Computed values

r2SCAN on HSE06 geometries gives a barium–tungsten defect pair (Ba_Hf–W_Hf) in monoclinic HfO2 (No. 14) (charge -2, spin 1, about C1 symmetry, nucleus: Hf with 7 O at 1.93 to 2.48 Å, 3.53 Å from the atom with the most spin) a spin density integrated over the atom's Voronoi cell of 0.021 electrons.
r2SCAN on HSE06 geometries predicts that a silicon–carbon defect pair (Si_C–C_i) in 4H-CSi (4H polytype, charge +1, spin 1/2, on the quasi-cubic site of C, about Cs symmetry, nucleus: C with 4 Si at 1.85 to 1.89 Å, 3.97 Å from the atom with the most spin, mean of 2 alike) (remark: this charge is never the stable one) has a spin density integrated over the atom's Voronoi cell of 0.014 electrons.